PBEsol predicts that D022 VPd3 [I4/mmm] (biaxially strained by +2% in the (001) plane, cell otherwise fixed) has a wavenumber of the lowest-lying optical phonon at the Brillouin zone centre (negative if imaginary) of 127.7 1/cm. PET-OMat-S (machine-learned potential) predicts that Ga3Al2BN6 [P3m1] has a mean atomic volume of 10.4 Å³/atom.